Calculated properties

Within rev-vdW-DF2, the band of the bend of OH bonded to Si and Y (one mode per cell) at the reacting site after the step Y-O-H* + HfCl4 → Y-O-HfCl3* + HCl (earlier: YCp3 binds at O-H and loses Cp as CpH, then H2O replaces the grafted group's Cp with OH, releasing CpH (twice)) on Q³ α-cristobalite SiO2(101) surface (4.9 SiOH nm⁻²) (cell area 1.6 nm²) (remark: such values missed their lab check in r2SCAN+rVV10; one OH had gained or lost an atom beforehand, which the equation doesn't show; the product may have lower forms) is found to have a harmonic vibrational frequency of 965 1/cm.
The band of the bend of OH bonded to In and Zr (the higher in wavenumber of 2 such; one mode per cell) at the reacting site before the step O-ZrCl3* + H2O → O-ZrCl2(OH)* + HCl (earlier: ZrCl4 binds at O-H and loses Cl as HCl) on a-InGaZnO4 (6.9 OH/nm²) (cell area 1.2 nm²) was studied in rev-vdW-DF2 (remark: such values missed their lab check in r2SCAN+rVV10; one small patch, and a learned potential made the glass; other bonds also changed, which the equation doesn't show), where its harmonic vibrational frequency equals 1186 1/cm.
The band of the Si-H stretch of SiH bonded to three Si (the higher in wavenumber of 2 such; 3 modes per cell) at the reacting site after the step GaCl3(g) → GaCl2* + Cl* (at two bonded surface atoms (bare Si and bare Si)) on otherwise H-terminated Si(110) (cell area 1.3 nm²) was studied in r²SCAN+rVV10 (remark: the product may have lower forms), where its intensity-weighted ⟨ν̃_harm⟩ equals 2179 1/cm, its anharmonic frequency (Morse estimate) equals 2101 1/cm and its harmonic vibrational frequency upon H-to-D isotopic substitution equals 1567 1/cm.
The band of the bend of CH bonded to two C (mixed with the C-C stretch of CH bonded to two C; the 4th highest in wavenumber of 9 such; one mode per cell) at the reacting site after the step N-H* + SiPh(OMe)3 → N-SiPh(OMe)2* + MeOH on β-Si3N4(0001) surface terminated with 6.0 NH2 and 6.0 NH per nm² (cell area 1.5 nm²) was studied in DFT-PBEsol (remark: such values missed their lab check in r2SCAN+rVV10; the product may have lower forms), where its harmonic vibrational frequency equals 1065 1/cm.